Computed values

- Sc2TiO5 [Cmc21]: r2SCAN meta-GGA lattice thermal conductivity along the a axis at 300 K from the Boltzmann transport equation with r2SCAN 9.38 W m⁻¹ K⁻¹, κ_lat,b (300 K, BTE, r2SCAN) 7.71 W m⁻¹ K⁻¹, lattice thermal conductivity along the c axis at 300 K (BTE, r2SCAN) 9.33 W m⁻¹ K⁻¹, phonon mean free path at 50% cumulative lattice thermal conductivity at 300 K (BTE, r2SCAN) 50.0 nm, average LTC at 300 K excluding isotope scattering, from r2SCAN Boltzmann transport calculations 8.82 W m⁻¹ K⁻¹, 4-phonon to total scattering rate ratio for heat-carrying modes (phonon BTE, r2SCAN, 300 K) 8.6 %
- Ba₂GeTe₄ [P2₁/m, no. 11]: HSE06 hybrid DFT theoretical direct band gap 1.30 eV, crystal density 5.25 g/cm^3, formation energy ΔEcp relative to the most competing phases 27 meV/atom
- (112̄0)-oriented Al₃ZnSc₄ surface [R3̄m, no. 166]: r2SCAN meta-GGA surface formation energy 1.43 J/m2
- Ti₂MgN₃ [Immm, no. 71]: r2SCAN, from the optical spectrum plasma frequency of the conduction electrons 4.56 eV
- CaZnGa4 [Cmcm]: r2SCAN meta-GGA crystal density 5.64 g/cm^3, formation energy ΔEcp relative to the most competing phases 106 meV/atom, cohesion energy 2.74 eV per atom, density of states at the Fermi level 0.30 per eV per atom
- VCa₂O₄ [Fd3̄m, no. 227]: HSE06 hybrid DFT theoretical energy gap 2.53 eV
- Cd₂MgS₃ [Cmc2₁, no. 36]: PBEsol, with HSE06's band energies τm (holes) 16 fs, hole mobility along the highest-mobility axis (full matrix elements) 19 cm²/Vs, p-type Seebeck coefficient magnitude predicted by that model for 10¹⁸ carriers/cm³ 550 uV/K, hole density-of-states effective mass (HSE06 bands) 1.81 m0, electron weighted mobility μw (mobility × DOS mass^(3/2)) 28 cm²/Vs, μ(m*_DOS/m0)^(3/2) for holes 43 cm²/Vs
- (011̄2)-oriented Cr₃AlMg₂S₈ surface [R3̄m, no. 166]: r2SCAN meta-GGA surface formation energy 0.75 J/m2
- Pd3Si [Pnma]: r2SCAN meta-GGA shear modulus μ 48 GPa, Young's modulus of elasticity 132 GPa
- Pb₂Sc₄C [I4/mmm, no. 139]: r2SCAN meta-GGA volume per atom 21.6 Å^3/atom
- Sn₂Al₂Ac₃ [Immm, no. 71]: r2SCAN+rVV10 shear modulus μ 38 GPa, Young's modulus of elasticity 92 GPa
- K₄Fe(P₃O₉)₂·4H₂O [P1̄, no. 2]: r2SCAN+U crystal density 2.46 g/cm^3, formation energy ΔEcp relative to the most competing phases 41 meV/atom
- InCu₅Y₁₂ [Immm, no. 71]: r2SCAN meta-GGA magnetic moment per atom 0.03 μ_B/atom
- ZrSc₃O [Cm, no. 8]: r2SCAN, with independent particles extinction coefficient k of the film at 193 nm 1.30, film n at 193 nm 1.38
- ReRbO₄ [I4₁/a, no. 88]: r2SCAN meta-GGA crystal density 4.95 g/cm^3, formation energy ΔEcp relative to the most competing phases -184 meV/atom, cohesion energy 5.33 eV per atom; vs experiment: density = 4.99 g/cm³ (H0_4)
- FeBaTeO₆ [C2, no. 5]: r2SCAN meta-GGA phonon mean free path at 50% cumulative lattice thermal conductivity at 300 K (BTE, r2SCAN) 23.2 nm, 4-phonon to total scattering rate ratio for heat-carrying modes (phonon BTE, r2SCAN, 300 K) 5.0 %
- RuBiTe [P2₁/c, no. 14]: r2SCAN+rVV10 formation energy from the elements -0.23 eV per atom
- (011̄5)-oriented LN-type SnZnO₃ surface: DFT (PBEsol) (remark: may be polar) surface formation energy 1.49 J/m2
- Ga₈Fe₄Gd [I4/mmm, no. 139]: r2SCAN meta-GGA (remark: the magnetic order is undecided) magnetic moment per atom 0.13 μ_B/atom
- Nb₇Li₃O₁₉ [P6₃/m, no. 176]: r2SCANh (remark: without LO-TO splitting) highest phonon wavenumber at q = 0 (without LO–TO splitting) 995 1/cm
- Ca₄FeAl₅Si₆O₂₆H₂ [Pm, no. 6]: r2SCAN+U formation energy from the elements -3.11 eV per atom
- YbAgS2 [I41/amd]: r2SCAN meta-GGA formation energy from the elements -1.38 eV per atom
- Al₄PtTb₂Si₂ [I4/mmm, no. 139]: r2SCAN meta-GGA minimum over directions of the r2SCAN phonon-limited resistivity ρ at 300 K 20.25 μΩ cm
- RuGe2 [C2/m]: r2SCAN meta-GGA bulk modulus 158 GPa
- Ga₂MgLi₃ [C2/m, no. 12]: r2SCAN meta-GGA crystal density 2.96 g/cm^3, formation energy ΔEcp relative to the most competing phases 53 meV/atom, cohesion energy 2.27 eV per atom, density of states at the Fermi level 0.26 per eV per atom
- weberite-type Ca₂Sb₂O₇: r2SCAN meta-GGA static k value 16.6
- (0001)-oriented Sb₂TeI surface [R3̄m, no. 166]: r2SCAN+rVV10 surface formation energy 0.15 J/m2
- Sc₂YN₃ [P3̄m1, no. 164]: HSE06 hybrid DFT volume per atom 12.4 Å^3/atom
- brownmillerite In₂Sr₂O₅ [Ima2, no. 46]: r2SCANh (remark: without LO-TO splitting) highest phonon wavenumber at q = 0 (without LO–TO splitting) 703 1/cm
- Ta₃Ba₂RbO₁₀ [P4/mmm, no. 123]: r2SCAN meta-GGA shear modulus μ 31 GPa, Young's modulus of elasticity 83 GPa
- Co₃ScC [Pm3̄m, no. 221]: r2SCAN meta-GGA magnetic moment per atom 0.64 μ_B/atom
- GaGeSb [P-3m1]: r2SCAN+rVV10 bulk modulus 58 GPa